First-principles data

Compound, Method, Interface distance d_int [angstrom]
TiC(110)–Au(111) interface, r2SCAN+rVV10, 2.20
LaOBr(001)–Sn(100) interface, r2SCAN+rVV10, 3.50
Fe(110) on ZnAl2O4(001) (spinel structure), r2SCAN+rVV10, 2.16
baddeleyite-type ZrO2(−111)–TiN(001) interface, r2SCAN+rVV10, 1.82
Fe(110) on TiO2(100) (rutile structure), r2SCAN+rVV10, 1.38
Ta(110) on TiO2(101) (anatase structure), r2SCAN+rVV10, 1.47
tetragonal zirconia-type HfO2(101)–Cu3Au(111) interface, r2SCAN+rVV10, 2.13
ZnO(10−10)–Au(111) interface, r2SCAN+rVV10, 2.33
KCl(001)–Ni(111) interface, r2SCAN+rVV10, 2.64
NaTaO3(120)–Cu(111) interface, r2SCAN+rVV10, 2.04
Mg-ended KMgF3(001)–Al(001) interface, r2SCAN+rVV10, 2.37
CuAu(101) on BeAl2O4(100) (olivine structure), r2SCAN+rVV10, 2.01
Y2O3(110)–CuPd(110) interface, r2SCAN+rVV10, 2.12
Pd(111) on Ta2O5(100) (B-type pentoxide structure), r2SCAN+rVV10, 2.06
Re(0001) on NaTaO3(010) (orthorhombic perovskite structure), r2SCAN+rVV10, 2.23
baddeleyite-type ZrO2(−111)–Ag(111) interface, r2SCAN+rVV10, 2.07
PbF2(111)–Pd(111) interface, r2SCAN+rVV10, 2.29
YF3(111)–Bi(0001) interface, r2SCAN+rVV10, 2.38
ZnWO4(010)–Co(0001) interface, r2SCAN+rVV10, 1.91
SrSnO3(001)–Au(001) interface, r2SCAN+rVV10, 1.76
CaZrO3(001)–Pd(111) interface, r2SCAN+rVV10, 1.91
BaSO4(001)–Cu(111) interface, r2SCAN+rVV10, 2.31
polar orthorhombic hafnia-type ZrO2(210)–Ni(111) interface, r2SCAN+rVV10, 1.64
Ir(001) on CaO(001) (rock salt structure), r2SCAN+rVV10, 2.50